Simulation summary

Compound & Space group & Method & Result \\
\hline
Cs3KTh2Se6 & C2/m & r2SCAN+rVV10 & band centre from the valence band top (filled shells, Th 5f) -1.00 eV; electrons per atom (filled shells, Se 4p) 4.8; band centre from the valence band top (filled shells, Se 4p) -1.35 eV \\
BaLaAgSe$_3$ (barium lanthanum silver selenide) & Cmcm & r2SCAN+rVV10 & band centre from the valence band top (filled shells, La 4f) -1.05 eV; electrons per atom (filled shells, Se 4p) 5.0; band centre from the valence band top (filled shells, Se 4p) -1.83 eV \\